As on the Si site at the tetragonal MoSi$_2$(110)/TiN(001) coincidence interface, areal solute density 1/1.06 nm⁻², commensurate 6:12 surface cells, θ = 1.7°, ε(TiN) = 2.7%, -3.8% by RPBE (remark: not checked against measurements; an idealized interface, with no sites tried inside the TiN) → ΔE$_{seg}$ for the lowest-energy segregation site, bulk MoSi$_2$ substitutional reference (negative = attractive) -0.65 eV